First-principles data

Q: What does PBEsol give for YAgAl in #187?
A: The elastic tensor component C$_{33}$ is 100.5 GPa, the elastic tensor component C$_{44}$ is 43.19 GPa, the directionally averaged bare plasma frequency is 3.755 eV, the intraband plasma energy for polarisation parallel to the basal plane is 3.701 eV, the unscreened plasma frequency along c is 3.861 eV and the ρ × λ (directional average) is 18.93 10⁻¹⁶ Ω m².

Task: estimate the WC result for FeCoB in #46 (remark: doubtful: it includes the strain energy of another functional's geometry).
Answer: E$_{mix}$ (ref. Fe$_{2}$B and Co$_{2}$B, both I4/mcm) -12.81 meV per atom